DFT results

| compound | symmetry | theory | result |
|---|---|---|---|
| LuRhF7 | P21 | DFT (r2SCAN) | magnetic polarization J 0.095 T |
| CrNa₂Se₃ | No. 12 | DFT (r2SCAN) | mean Bader charge on sodium atoms 0.84 e; mean Bader charge on chromium atoms 1.28 e; mean Bader charge on selenium atoms -0.99 e |
| La₃O₇Sb | No. 63 | hybrid DFT (HSE06) | theoretical lowest direct bandgap 4.77 eV; theoretical band gap in the presence of spin-orbit coupling 4.53 eV; theoretical lowest direct bandgap including spin-orbit interaction 4.77 eV |
| Cu₁₄GeSi | No. 38 | DFT (r2SCAN) | V/N 11.8 Å³/atom |